Calculated properties

crystal & space group & method & elastic constant C44 [GPa] & Poisson's ratio (Hill average) & longitudinal speed of sound in a polycrystal [km/s] & transverse speed of sound in a polycrystal [km/s] & elastic Debye temperature [K] \\
\hline
Mg₄YSe₅ & I4/mmm & PET-OMAD-S (machine-learned potential) & 28.04 & 0.244 & 4.927 & 2.865 & 341.5 \\
CaCoFeGe2 & I-4m2 & PET-OMat-S (machine-learned potential) & 55.48 & 0.253 & 5.185 & 2.983 & 386.6 \\